Calculated properties

The Au–Cr complex (Au_Si–Cr_i) in Si (elemental silicon) (charge +1, spin 1, about C3v symmetry, nucleus: Cr with 9 Si at 2.49 to 2.77 Å and 1 Au at 2.59 Å, part of the defect and with the most spin) was studied in DD-PBE0 on HSE06 geometries (remark: transition-metal guests' couplings missed their lab check; may be spin-contaminated; the orbital term is left out, and may be large), where its Fermi contact hyperfine coupling of ⁵³Cr equals 36.2 MHz and its ⁵³Cr dipolar hyperfine coupling A_dip (A∥ = A_iso + 2A_dip) equals 3.54 MHz.